Simulation summary

When the reaction SiMe2(C2H4CF3)(NMe2) → C7H15F3NSi* + H* (by C-H scission; SiMe2(C2H4CF3)(NMe2) = (dimethylamino)dimethyl(3,3,3-trifluoropropyl)silane) on Mo(110) (clean surface) (1.12 nm² supercell, gas pressure 10 Pa) is calculated with transition-state theory on rev-vdW-DF2//r²SCAN+rVV10 (remark: this method missed its lab check on sticking probabilities; assumes that the H is carried off), the log10 of the net rate per site in s⁻¹, ignoring competing reactions (150 °C) is 4.3, the log10 of the net rate per site in s⁻¹, ignoring competing reactions (250 °C) is 4.2, the log10 of the net rate per site in s⁻¹, ignoring competing reactions (350 °C) is 3.7 and the log10 of the net rate per site in s⁻¹, ignoring competing reactions (450 °C) is 2.9. We ran transition-state theory on r²SCAN+rVV10 on the reaction Ru(C6H6)(chd) → Ru(C6H6)* + chd (Ru(C6H6)(chd) = (benzene)(1,3-cyclohexadiene)ruthenium) at a full inhibitor layer of (dimethylamino)trimethylsilane (bound by SiMe3(NMe2) + H* → SiC3H9* + C2H7N; 2.8 per nm²) on amorphous SiO₂ surface bearing 4.1 OH groups per nm² (1.45 nm² supercell, gas pressure 10 Pa) (remark: not checked against measurements; a higher saddle may lie on the way; a spectator ligand has slipped on or left its metal; from a constrained structure, not a true saddle; one patch of a glass that a learned potential made; the constraint may raise the top; the slab has a lower form; the true top may be higher; with estimated vibrations) and found that its log10 of the net rate per site in s⁻¹, ignoring competing reactions (150 °C) is -48.1, its log10 of the net rate per site in s⁻¹, ignoring competing reactions (250 °C) is -39.1 and its log10 of the net rate per site in s⁻¹, ignoring competing reactions (350 °C) is -33.0. We ran transition-state theory on optB88-vdW//r²SCAN+rVV10 on the reaction N-H* + HfCl4 → N-HfCl3* + HCl at a full inhibitor layer of 1,2,4-triazole (bound by triazole + NH2* → C2H2N3* + NH3; 3.4 per nm²) on a-Si₃N₄ surface bearing 4.3 NH₂ groups and 4.3 NH groups per nm² (1.16 nm² supercell, gas pressure 10 Pa) (remark: not checked against measurements; its edge-sharing tetrahedra may be unusually reactive; one patch of a glass that a learned potential made; the slab has a lower form; with estimated vibrations) and found that its log10 of the net rate per site in s⁻¹, ignoring competing reactions (150 °C) is -9.9, its log10 of the net rate per site in s⁻¹, ignoring competing reactions (250 °C) is -5.5 and its log10 of the net rate per site in s⁻¹, ignoring competing reactions (350 °C) is -4.1. When the reaction C3H7O* → C3H6 + O* + H* at a full inhibitor layer of isopropanol (bound by iPrOH + OH* → C3H7O* + H2O; 5.0 per nm²) on amorphous HfO₂ surface bearing 6.7 OH groups per nm² (simulation cell cross-section 1.19 nm²) is calculated with transition-state theory on rev-vdW-DF2//r²SCAN+rVV10 (remark: r2SCAN+rVV10 missed its lab check on layers' densities and losses; a lower path may exist; one patch of a glass that a learned potential made; the loss may only thin the layer; with estimated vibrations), the log10 of the net rate per site in s⁻¹, ignoring competing reactions (150 °C) is -7.0, the log10 of the net rate per site in s⁻¹, ignoring competing reactions (250 °C) is -3.1, the log10 of the net rate per site in s⁻¹, ignoring competing reactions (350 °C) is -0.5 and the log10 of the net rate per site in s⁻¹, ignoring competing reactions (450 °C) is 1.4. We ran transition-state theory on r²SCAN+rVV10 on the reaction Mo(C6H6)2 → Mo(C6H6)* + C6H6 at a full inhibitor layer of acetic acid (bound by AcOH + OH* → C2H3O2* + H2O; 5.4 per nm²) on amorphous Al₂O₃ surface bearing 7.2 OH groups per nm² (1.11 nm² supercell, gas pressure 10 Pa) (remark: not checked against measurements; a structure isn't fully relaxed; from a constrained structure, not a true saddle; one patch of a glass that a learned potential made; the reference layer relaxed to a lower form; the separated products may be too high; the slab has a lower form; the true top may be higher; with estimated vibrations) and found that its log10 of the net rate per site in s⁻¹, ignoring competing reactions (150 °C) is -39.3, its log10 of the net rate per site in s⁻¹, ignoring competing reactions (250 °C) is -31.6 and its log10 of the net rate per site in s⁻¹, ignoring competing reactions (350 °C) is -26.4. When the reaction [C5H7O2]* + HfCp2Me2 → Me* + [C5H7O2]Hf(C5H5)2Me* (HfCp2Me2 = bis(cyclopentadienyl)dimethylhafnium) at a full inhibitor layer of acetylacetone (enol) (bound by Hacac → C5H7O2* + ½ H2; 2.7 per nm²) on W(110) (clean surface) (1.48 nm² supercell, gas pressure 10 Pa) is calculated with transition-state theory on rev-vdW-DF2//r²SCAN+rVV10 (remark: not checked against measurements; an unconfirmed saddle; with estimated vibrations), the log10 of the net rate per site in s⁻¹, ignoring competing reactions (150 °C) is -23.8, the log10 of the net rate per site in s⁻¹, ignoring competing reactions (250 °C) is -20.0 and the log10 of the net rate per site in s⁻¹, ignoring competing reactions (350 °C) is -17.5. We ran transition-state theory on optB88-vdW//r²SCAN+rVV10 on the reaction Hf(OtBu)4 → Hf(OtBu)3* + OtBu* (Hf(OtBu)4 = tetrakis(tert-butoxo)hafnium) at a full inhibitor layer of acetic acid (bound by AcOH → C2H3O2* + ½ H2; 7.6 per nm²) on Ru(0001) (clean surface) (1.57 nm² supercell, gas pressure 10 Pa) (remark: not checked against measurements; a surface atom is drawn up, over an unknown barrier; from a constrained structure, not a true saddle; the final products' energy is unknown; the inhibitors move aside, over an unknown barrier; with estimated vibrations) and found that its log10 of the net rate per site in s⁻¹, ignoring competing reactions (150 °C) is -79.4, its log10 of the net rate per site in s⁻¹, ignoring competing reactions (250 °C) is -65.3 and its log10 of the net rate per site in s⁻¹, ignoring competing reactions (350 °C) is -55.6. We ran transition-state theory on rev-vdW-DF2//r²SCAN+rVV10 on the reaction Ru(EtCp)2 → C14H17Ru* + H* (by C-H scission; Ru(EtCp)2 = bis(ethylcyclopentadienyl)ruthenium) at a full inhibitor layer of 1-octanethiol (bound by OctSH → C8H17S* + ½ H2; 6.1 per nm²) on Cu(111) (clean surface) (1.48 nm² supercell, gas pressure 10 Pa) (remark: not checked against measurements; a structure isn't fully relaxed; a surface atom is drawn up, over an unknown barrier; from a constrained structure, not a true saddle; the final products' energy is unknown; with estimated vibrations) and found that its log10 of the net rate per site in s⁻¹, ignoring competing reactions (150 °C) is -108.6, its log10 of the net rate per site in s⁻¹, ignoring competing reactions (250 °C) is -88.0 and its log10 of the net rate per site in s⁻¹, ignoring competing reactions (350 °C) is -73.9.